DFT results

barium magnesium germanide (Ba3MgGe2) (#72) by HSE06 => lattice constant a 7.868 Å, lattice constant b 15.37 Å, lattice constant c 7.046 Å, density 4.535 g/cm³, mean distance to the nearest neighbour 3.111 Å, shortest distance between two atoms 2.923 Å
intermetallic HfNbMn2 (#123) by PBEsol+DMFT => largest lasting moment of a d shell in the paramagnet 0.271 μB, largest instantaneous moment of a d shell 1.869 μB, mass enhancement of the quasiparticles 1.363